* MgZnP2 in P4/mmm, wavelength: 532, thickness: 10: PBEsol, from the optical spectrum plasma energy of the free electrons 6.74 eV
* Hf₃AlN in Cmcm: r²SCAN+rVV10, from the optical spectrum plasma energy of the free electrons 3.98 eV
* Nb₂In₇C in R3̄m: r²SCAN, from the optical spectrum plasma energy of the free electrons 5.25 eV
* Ba₂Ni₉B₆ in R3̄c: r²SCAN, from the optical spectrum plasma energy of the free electrons 2.43 eV
* KLi₂Ni₂N₂ in Cmmm: r²SCAN+rVV10, from the optical spectrum plasma energy of the free electrons 4.83 eV
* SrTl₃ in Pm3̄m, wavelength: 633, thickness: 10: PBE, from the optical spectrum plasma energy of the free electrons 6.85 eV
* Ca₂GaGeN₂ in P4mm: r²SCAN+rVV10, from the optical spectrum plasma energy of the free electrons 4.94 eV
* NbMoS₃ in P2₁/m: r²SCAN, from the optical spectrum plasma energy of the free electrons 2.72 eV